Calculated properties

Formula & System & Functional & Remark & Distance from Mn to its nearest atom [Å] \\
\hline
an extra Mn atom in organosilicate glass (SiCOH) with two methyl groups to three Si & charge +2, mean over cells' lowest sites & DFT (r2SCAN) & this method missed its lab check; the glass is a bond-switching model & 2.12 \\